Computed values

With MGGAC, we obtain for Ca6Ag16N (Im-3m, no. 229) a N(E) within ~0.4 eV of E_F of 0.364 states/eV per atom.

With DFT-r2SCAN, we obtain for a Fe dopant on a Co site in Zr2Co6B (Fm-3m, no. 225) (1 in 24) a N(E) within ~0.4 eV of E_F of 0.416 states/eV per atom, a spin polarisation in the vicinity of the Fermi level of -61.76 %, a total spin moment per cell of 12.31 μ_B and a highest spin magnetic moment among all atomic sites of 1.456 μ_B.

With SCAN+rVV10, we obtain for a Ta dopant on a Zr site in Zr2IrNi3Si4 (P-4m2, no. 115) (1 in 8) a N(E) within ~0.4 eV of E_F of 0.354 states/eV per atom.

With DFT-PBEsol, we obtain for a La dopant on an Y site in YHfCo4 (F-43m, no. 216) (1 in 4) (remark: doubtful: two programs disagree under PBEsol) a N(E) within ~0.4 eV of E_F of 1.258 states/eV per atom, a total spin moment per cell of 11.01 μ_B and a highest spin magnetic moment among all atomic sites of 0.859 μ_B.

Calculations on a neutral missing Ca atom (site 2 of 3) in SrCa5Ag6 (P2/m, no. 10) (24-atom cell) with BLYP yield a N(E) within ~0.4 eV of E_F of 0.618 states/eV per atom.

Calculations on TiPt2Al (P4/mmm, no. 123) (under -1% of biaxial strain in the (001) plane) with DFT-r2SCAN yield a N(E) within ~0.4 eV of E_F of 0.597 states/eV per atom.

With DFT-PBEsol, we obtain for Sc4TiAl3 (P4/mmm, no. 123) a N(E) within ~0.4 eV of E_F of 0.783 states/eV per atom, a spin polarisation in the vicinity of the Fermi level of 8.28 % and a highest spin magnetic moment among all atomic sites of 1.653 μ_B.

Calculations on TaNb2W3 (P2/m, no. 10) with MS-B86bl yield a N(E) within ~0.4 eV of E_F of 0.731 states/eV per atom.

With DFT-PBEsol, we obtain for Y2Zn5Si (P21/m) a N(E) within ~0.4 eV of E_F of 0.364 states/eV per atom.

With DFT-r2SCAN, we obtain for a neutral missing Zn atom in Mg7Zn (P-6m2, no. 187) (48-atom cell) (remark: doubtful) a N(E) within ~0.4 eV of E_F of 0.309 states/eV per atom.

With DFT-r2SCAN, we obtain for Li substituting for Zn (next to 2 Au, 6 Mg and 2 Zn) in Mg3Au2Zn4 (C2/m) (1 in 16) a N(E) within ~0.4 eV of E_F of 0.286 states/eV per atom.

Calculations on YRuIrSi2 (I-4m2, no. 119) with r2SCAN+D3(BJ) yield a N(E) within ~0.4 eV of E_F of 0.322 states/eV per atom.

Calculations on a neutral missing Zr atom (12-fold site) in Zr4N (Pm-3m, no. 221) (40-atom cell) with r2SCAN+SOC yield a N(E) within ~0.4 eV of E_F of 0.800 states/eV per atom.

With DFT-HSE06, we obtain for a Fe dopant on a Si site in Hf5Si3 (P63/mcm, no. 193) (16.7% Fe) a N(E) within ~0.4 eV of E_F of 0.415 states/eV per atom, a spin polarisation in the vicinity of the Fermi level of 7.20 %, a total spin moment per cell of 2.268 μ_B and a highest spin magnetic moment among all atomic sites of 3.018 μ_B.

With HISS, we obtain for a Mn dopant on a Fe site in FePd5Au2 (I4/mmm, no. 139) (1 in 4) a N(E) within ~0.4 eV of E_F of 0.382 states/eV per atom, a spin polarisation in the vicinity of the Fermi level of 18.96 % and a highest spin magnetic moment among all atomic sites of 4.660 μ_B.

Calculations on Sc2Mo2BC2 (P1) with DFT-r2SCAN yield a N(E) within ~0.4 eV of E_F of 0.450 states/eV per atom and an energy relative to the composition-weighted average of Sc2Mo2C3 and Sc2Mo2B3 in their C2/m forms of 21.04 meV atom⁻¹.

Calculations on Ni substituting for Cr in A15 Cr3Rh (Pm-3n) (1 in 24) with DFT (LDA) yield a N(E) within ~0.4 eV of E_F of 1.341 states/eV per atom.

Calculations on a Re dopant on a Ti site in C11b Ti2Pd (1 in 18) with SG4 yield a N(E) within ~0.4 eV of E_F of 0.878 states/eV per atom.

With r2SCAN+D3(BJ), we obtain for a Sb dopant on a Se site (site 1 of 2) in VSe2 (P63/mmc, no. 194) (12.5% Sb) a N(E) within ~0.4 eV of E_F of 0.471 states/eV per atom, a spin polarisation in the vicinity of the Fermi level of 33.72 %, a total spin moment per cell of 4.385 μ_B and a highest spin magnetic moment among all atomic sites of 1.419 μ_B.

Calculations on a neutral missing Sn atom (next to 3 Ge and 1 Sn) in Sn3Ge3Si10 (Cm, no. 8) (32-atom cell) with DFT-PBEsol yield a N(E) within ~0.4 eV of E_F of 0.196 states/eV per atom.

Calculations on a Zr dopant on a Sc site in ScB4 (P4/mbm, no. 127) (1 in 8) with DFT-PBEsol yield a N(E) within ~0.4 eV of E_F of 0.133 states/eV per atom.

With DFT-PBEsol, we obtain for a Rh dopant on a Co site in CoPdP (P4/nmm, no. 129) (1 in 8) a N(E) within ~0.4 eV of E_F of 0.281 states/eV per atom.

Calculations on MgY4AuZn2 (R-3m, no. 166) with vdW-DF2 yield a N(E) within ~0.4 eV of E_F of 0.888 states/eV per atom.

With DFT-PBEsol, we obtain for Mg substituting for Bi in Ti3Bi (Pm-3n) (1 in 8) a N(E) within ~0.4 eV of E_F of 1.522 states/eV per atom.